First-principles data

Task: estimate the hybrid DFT (HSE06) result for the Ba-Ti pair (Ba_Hf–Ti_Hf) in baddeleyite-type hafnium oxide (charge -1, spin 1/2, about C1 symmetry, nucleus: Ti with 6 O at 1.85 to 2.18 Å, part of the defect, 2.97 Å from the atom with the most spin) (remark: not checked against measurements; this charge is never the stable one).
Answer: quadrupole coupling eQVzz/h of ⁴⁷Ti -28.0 MHz and field-gradient asymmetry η 0.05

Task: estimate the rev-vdW-DF2 result for the band of the O-H stretch of OH bonded to Hf (the 2nd highest in wavenumber of 3 such; one mode per cell) at the reacting site before the step Hf-O-H* + Ti(OMe)4 → Hf-O-Ti(OMe)3* + MeOH (earlier: HfCl4 binds at O-H and loses Cl as HCl, then H2O replaces the grafted group's Cl with OH, releasing HCl (three times)) on α-cristobalite SiO2(101) with 4.9 single silanols per nm² (1.6 nm² cell).
Answer: mean length of the stretching bonds 0.969 Å